Simulation summary

Within PBEsol, the Zn_i^{×} defect in Zn5PtLa6 (C2/m, monoclinic) (supercell size: 36 atoms, reference: pure elements) is found to have a formation enthalpy of 0.5 eV.
Within PET-OMat-S (machine-learned potential), the Cu_Ni^{×} defect (site 6 of 7) in CuNi14Co (Amm2, orthorhombic) (supercell size: 48 atoms, reference: pure elements) is found to have a formation enthalpy of 0.1 eV.
Within rSCAN, the Se_i^{×} defect in Pd2AsSe (P21/c, monoclinic) (supercell size: 32 atoms, reference: pure elements) (remark: doubtful: it includes the strain energy of another functional's geometry) is found to have a formation enthalpy of 2.2 eV.
Within r2SCAN, the Vac_Pt^{×} defect in InPdPtY (P-3m1, trigonal) (supercell size: 32 atoms, reference: pure elements) is found to have a formation enthalpy of 1.9 eV.